Density: theory against experiment

### ZrP2 (Pnma)
| source | value | notes |
|---|---|---|
| PBEsol | 5.227 g/cm³ | calculated |
| r2SCAN+rVV10 | 5.07 g/cm³ | calculated |
| PBE | 5.047 g/cm³ | calculated |
| r2SCAN | 5.03 g/cm³ | calculated |
| LDA | 5.31 g/cm³ | calculated |
| expt. | 5.098 g/cm³ | X-ray |

### Pb8MnSi6O21 (R-3c)
| source | value | notes |
|---|---|---|
| r2SCAN+U | 6.85 g/cm³ | calculated |
| expt. | 6.72 g/cm³ | barysilite |

### CsHF2 (I4/mcm)
| source | value | notes |
|---|---|---|
| LDA | 4.333 g/cm³ | calculated |
| expt. | 3.86 g/cm³ | - |

### KPb2(CO3)2F (P63/mmc)
| source | value | notes |
|---|---|---|
| HSE06+D3 | 5.755 g/cm³ | calculated |
| r2SCAN+rVV10 | 5.94 g/cm³ | calculated |
| expt. | 5.807 g/cm³ | X-ray density |